{"compound": "SnNiAu", "space_group": "P-62m", "system": "-0.8% (11-20) biaxial strain", "method": "r²SCAN", "volume [Å³/atom]": 17}
{"compound": "Ni2CuPb", "space_group": "Pmmn", "method": "PET-OMat-S (machine-learned potential)", "volume [Å³/atom]": 14}
{"compound": "InCrTe4", "space_group": "P2/m", "system": "-4.5% uniaxial strain parallel to [010]", "method": "HSE06", "remark": "doubtful: it relaxed to a cell whose proportions differ from the given one's by over 8%", "volume [Å³/atom]": 29}
{"compound": "ordered Hf0.75Zr0.25O2", "space_group": "P-4m2", "system": "-1% (001) biaxial strain", "method": "SevenNet-l3i5 (machine-learned potential)", "volume [Å³/atom]": 11}